Calculated properties

1. β-GaN, temperature: 300, bands: hse06, carriers: electrons, doping: 19: r2SCAN's bands fitted to HSE06's (with spin-orbit coupling) SOC-included HSE06 gap of the input bands 3.00 eV
2. Cl$_6$LiNb (space group R$\bar{3}$, #148), temperature: 300, bands: hse06, carriers: holes, doping: 19: r2SCAN's bands fitted to HSE06's (with spin-orbit coupling) SOC-included HSE06 gap of the input bands 3.09 eV
3. I$_2$MgSb$_2$ (space group R$\bar{3}$m, #166), temperature: 300, bands: hse06, carriers: holes, doping: 19: r2SCAN's bands fitted to HSE06's (with spin-orbit coupling) SOC-included HSE06 gap of the input bands 1.56 eV
4. Mg2GeO4 (space group Imma), temperature: 300, bands: hse06, carriers: electrons, doping: 19: r2SCAN's bands fitted to HSE06's (with spin-orbit coupling) SOC-included HSE06 gap of the input bands 4.97 eV
5. Cu$_3$PdTaTe$_4$ (space group P$\bar{4}$3m, #215), temperature: 300, bands: hse06, carriers: electrons, doping: 19: r2SCAN's bands fitted to HSE06's (with spin-orbit coupling) SOC-included HSE06 gap of the input bands 1.45 eV
6. ZnBe4Se5 (space group Imm2), temperature: 300, bands: hse06, carriers: holes, doping: 19: r2SCAN's bands fitted to HSE06's (with spin-orbit coupling) SOC-included HSE06 gap of the input bands 3.25 eV
7. InSCl (space group P21/m), temperature: 300, bands: hse06, carriers: electrons, doping: 19: r2SCAN's bands fitted to HSE06's (with spin-orbit coupling) SOC-included HSE06 gap of the input bands 2.63 eV
8. Be$_2$PdS$_3$ (space group P4$_2$/mmc, #131), temperature: 300, bands: hse06, carriers: holes, doping: 19: r2SCAN's bands fitted to HSE06's (with spin-orbit coupling) SOC-included HSE06 gap of the input bands 2.52 eV
9. As$_4$Th$_3$ (space group I$\bar{4}$3d, #220), temperature: 600, bands: hse06, carriers: holes, doping: 19: r2SCAN's bands fitted to HSE06's (with spin-orbit coupling) SOC-included HSE06 gap of the input bands 0.44 eV
10. ordered Mg$_{0.5}$Hg$_{0.5}$O (space group P6$_3$/mmc, #194), temperature: 300, bands: hse06, carriers: holes, doping: 19: r2SCAN's bands fitted to HSE06's (with spin-orbit coupling) SOC-included HSE06 gap of the input bands 3.16 eV
11. I$_2$Mg$_2$Po (space group R$\bar{3}$m, #166), temperature: 300, bands: hse06, carriers: holes, doping: 19: r2SCAN's bands fitted to HSE06's (with spin-orbit coupling) SOC-included HSE06 gap of the input bands 0.88 eV
12. Cl$_4$Nb (space group C2/m, #12): r2SCAN's bands fitted to HSE06's (with spin-orbit coupling) SOC-included HSE06 gap of the input bands 2.02 eV
13. Rb2PtSe2 (space group Immm), temperature: 300, bands: hse06, carriers: holes, doping: 19: r2SCAN's bands fitted to HSE06's (with spin-orbit coupling) SOC-included HSE06 gap of the input bands 2.06 eV
14. KN$_2$Nb (space group Pna2$_1$, #33): r2SCAN's bands fitted to HSE06's (with spin-orbit coupling) SOC-included HSE06 gap of the input bands 2.93 eV
15. BePdS$_2$ (space group P4$_2$/mmc, #131), temperature: 300, bands: hse06, carriers: holes, doping: 19: r2SCAN's bands fitted to HSE06's (with spin-orbit coupling) SOC-included HSE06 gap of the input bands 1.70 eV
16. BeClI (space group P4$_2$/nmc, #137), temperature: 300, bands: hse06, carriers: holes, doping: 19: r2SCAN's bands fitted to HSE06's (with spin-orbit coupling) SOC-included HSE06 gap of the input bands 4.19 eV
17. KSbS2 (space group C2/c), temperature: 300, bands: hse06, carriers: holes, doping: 19: r2SCAN's bands fitted to HSE06's (with spin-orbit coupling) SOC-included HSE06 gap of the input bands 2.22 eV
18. defect chalcopyrite Ga$_2$Se$_4$Zn, temperature: 300, bands: hse06, carriers: holes, doping: 19: r2SCAN's bands fitted to HSE06's (with spin-orbit coupling) SOC-included HSE06 gap of the input bands 2.38 eV
19. Zn3Ga2Se6 (space group R3): r2SCAN's bands fitted to HSE06's (with spin-orbit coupling) SOC-included HSE06 gap of the input bands 2.13 eV
20. sphalerite-type CdTe, temperature: 300, bands: hse06, carriers: electrons, doping: 19: r2SCAN's bands fitted to HSE06's (with spin-orbit coupling) SOC-included HSE06 gap of the input bands 1.19 eV
21. cubic Li$_2$S: r2SCAN's bands fitted to HSE06's (with spin-orbit coupling) SOC-included HSE06 gap of the input bands 4.30 eV
22. BaMgBiCl (space group P4/nmm), temperature: 300, bands: hse06, carriers: electrons, doping: 19: r2SCAN's bands fitted to HSE06's (with spin-orbit coupling) SOC-included HSE06 gap of the input bands 1.00 eV
23. ZnBe3Se4 (space group I-42m), temperature: 300, bands: hse06, carriers: holes, doping: 19: r2SCAN's bands fitted to HSE06's (with spin-orbit coupling) SOC-included HSE06 gap of the input bands 3.39 eV
24. Bi$_2$Br$_7$Cs (space group P$\bar{1}$, #2): r2SCAN's bands fitted to HSE06's (with spin-orbit coupling) SOC-included HSE06 gap of the input bands 2.82 eV
25. As$_7$Cl$_2$Ga$_9$S$_2$ (space group Imm2, #44), temperature: 300, bands: hse06, carriers: electrons, doping: 19: r2SCAN's bands fitted to HSE06's (with spin-orbit coupling) SOC-included HSE06 gap of the input bands 1.44 eV
26. ordered GeAs$_{0.5}$P$_{1.5}$ (space group Pnma, #62), temperature: 300, bands: hse06, carriers: holes, doping: 19: r2SCAN's bands fitted to HSE06's (with spin-orbit coupling) SOC-included HSE06 gap of the input bands 1.66 eV
27. Bi$_2$I$_2$Mg (space group R$\bar{3}$m, #166), temperature: 300, bands: hse06, carriers: holes, doping: 19: r2SCAN's bands fitted to HSE06's (with spin-orbit coupling) SOC-included HSE06 gap of the input bands 0.45 eV
28. Be$_4$S$_5$Zn (space group Imm2, #44), temperature: 300, bands: hse06, carriers: holes, doping: 19: r2SCAN's bands fitted to HSE06's (with spin-orbit coupling) SOC-included HSE06 gap of the input bands 3.87 eV
29. Na2ZnS2 (space group Ibam), temperature: 300, bands: hse06, carriers: holes, doping: 19: r2SCAN's bands fitted to HSE06's (with spin-orbit coupling) SOC-included HSE06 gap of the input bands 3.47 eV
30. BiLiS$_2$ (space group R$\bar{3}$m, #166), temperature: 300, bands: hse06, carriers: holes, doping: 19: r2SCAN's bands fitted to HSE06's (with spin-orbit coupling) SOC-included HSE06 gap of the input bands 1.29 eV
31. monoclinic NaS$_2$Sb (space group C2/c, #15), temperature: 300, bands: hse06, carriers: holes, doping: 19: r2SCAN's bands fitted to HSE06's (with spin-orbit coupling) SOC-included HSE06 gap of the input bands 1.51 eV
32. BiBr$_6$Y (space group P312, #149), temperature: 300, bands: hse06, carriers: holes, doping: 19: r2SCAN's bands fitted to HSE06's (with spin-orbit coupling) SOC-included HSE06 gap of the input bands 3.18 eV